Calculated properties

Formula; Space group; Case; Functional; Remark; Result
orthorhombic CuIrO4; Cmmm, #65; -; r2SCAN; -; "elongation of the equilibrium crystal habit 1.15; Wulff shape flatness 1.66; largest {hkl} Wulff area fraction 42 %; Wulff-shape surface energy Σγ_hkl A_hkl/ΣA_hkl 0.952 J m⁻²; formation energy E_f of 5 nm NPs -0.655 eV per atom"
LiIrIn2; Fm-3m; (331) surface; r2SCAN; -; E_vac − EF 3.82 eV
face-centered cubic aluminum; -; -; r2SCAN; -; formation energy from the elements 0.00 eV per atom
C49 titanium disilicide; Cmcm, #63; B_i; r2SCAN; -; "Eb of one added B atom -2.28 eV; relaxation volume of one B interstitial 11.6 Å^3; total magnetic moment of the cell with one extra B atom relative to the pristine cell 0.00 μ_B"
tetragonal AuSn3Se2; I4/mmm, #139; (110) slab; r2SCAN; -; surface energy 0.26 J m⁻²
ZrCrMn; Pm; (010) surface; RPA, on RPBE's structures; relaxed again to a volume 9% smaller than its try's; CO adsorption energy (RPA) -2.65 eV
monoclinic Fe6GaAl5; C2/m, #12; (20-3) slab; r2SCAN; -; surface energy 1.87 J m⁻²
monoclinic Ba4PtSn11O16; Pm, #6; (100) slab; r2SCAN; may be polar; surface energy 0.40 J m⁻²
tetragonal Sr2RuNbO6; I4/m, #87; (100) slab; r2SCAN; -; surface energy 1.39 J m⁻²
tetragonal Pr2ZnBi4; P-4m2, #115; -; r2SCAN+rVV10; -; "rigidity modulus 31 GPa; Young's modulus (Y) 80 GPa"
monoclinic Sr15AgCu8O24; C2, #5; -; r2SCAN+U; -; "maximum on-site magnetic moment 0.53 μ_B; magnetisation μ0M 0.00 T"
rhombohedral Zn2FeCr3O8; R-3m, #166; (0001) slab; r2SCAN; may be polar; surface energy 1.82 J m⁻²
cubic Ti3Nb3N; Fd-3m, #227; -; r2SCAN; -; "rigidity modulus 54 GPa; Young's modulus (Y) 145 GPa"
cubic CoPt7; Fm-3m, #225; V_Pt (q = 0); r2SCAN with the RPA's correction; -; RPA-corrected platinum vacancy formation energy 1.10 eV
triclinic Hf3SnO8; P-1, #2; -; r2SCAN+rVV10; -; magnetic moment per atom 0.00 Bohr magnetons per atom
monoclinic Sr6Zn2O; P2_1/c, #14; -; r2SCAN+rVV10; -; "elongation of the equilibrium crystal habit 1.04; Wulff shape flatness 1.01; largest {hkl} Wulff area fraction 18 %; Wulff-shape surface energy Σγ_hkl A_hkl/ΣA_hkl 0.559 J m⁻²; formation energy E_f of 5 nm NPs -0.556 eV per atom; Wulff shape sphericity Ψ 0.96"
tetragonal Zr5Sb4; I4/m, #87; (110) slab; r2SCAN; -; surface energy 0.56 J m⁻²
monoclinic La4WSi5O18; Pm, #6; -; r2SCAN; -; magnetic moment per atom 0.07 Bohr magnetons per atom
orthorhombic CsCu2TaSe4; Ama2, #40; -; HSE06; -; calculated E_gap 2.71 eV
monoclinic CaHg2Te3; Cc, #9; -; r2SCAN+rVV10; -; formation energy from the elements -0.62 eV per atom
orthorhombic Sr4Ti4O11; Amm2, #38; V_O (q = 0), O-rich regime; r2SCAN; -; defect formation energy 5.03 eV
ZrCu2Al5; I4/mmm; -; r2SCAN; -; "rigidity modulus 79 GPa; Young's modulus (Y) 194 GPa"
B3 beryllium telluride; -; -; the study of doping limits (r2SCAN, against HSE06's band edges); -; "n-type doping limit below the conduction band minimum 0.63 eV; p-type pinning level E_pin − E_VBM -0.96 eV"
rhombohedral ThSc2; R-3m, #166; -; r2SCAN; -; "density 6.58 g/cm3; ΔE vs. competing phases 31 meV/atom; cohesive energy 4.63 eV per atom; density of states at the Fermi level 1.34 per eV per atom"
trigonal NdCu3S3; P-31m, #162; (11-22) slab; r2SCAN; -; surface energy 0.52 J m⁻²
tetragonal Sc2Rh5P2; P4/mmm, #123; -; r2SCAN; -; "density 8.27 g/cm3; ΔE vs. competing phases 17 meV/atom; cohesive energy 5.71 eV per atom; density of states at the Fermi level 0.39 per eV per atom"
ZnAl2GeN4; Pmn21; neutral Al vacancy; r2SCAN; -; net moment change per monovacancy (ΔM_vac) 3 μ_B
monoclinic GaIrO4; P2_1/c, #14; -; r2SCAN; -; "elongation of the equilibrium crystal habit 1.37; Wulff shape flatness 1.006; largest {hkl} Wulff area fraction 56 %; Wulff-shape surface energy Σγ_hkl A_hkl/ΣA_hkl 1.46 J m⁻²; formation energy E_f of 5 nm NPs -1.223 eV per atom; Wulff shape sphericity Ψ 0.89"
monoclinic ZrTa5C5; Cm, #8; (131) slab; r2SCAN; -; surface energy 2.01 J m⁻²
orthorhombic Nb2H; C222, #21; (001) slab; r2SCAN+rVV10; -; surface energy 2.09 J m⁻²
Zr2InC MAX phase; P6_3/mmc, #194; -; r2SCAN; -; "elongation of the equilibrium crystal habit 1.03; Wulff shape flatness 1; largest {hkl} Wulff area fraction 46 %; Wulff-shape surface energy Σγ_hkl A_hkl/ΣA_hkl 1.816 J m⁻²; formation energy E_f of 5 nm NPs -0.563 eV per atom; Wulff shape sphericity Ψ 0.93"
monoclinic Ag2InGaTe2Se2; C2, #5; Ga_i; r2SCAN+rVV10, against HSE06's band edges; -; distance of the deepest charge transition level from the closer band edge 0.09 eV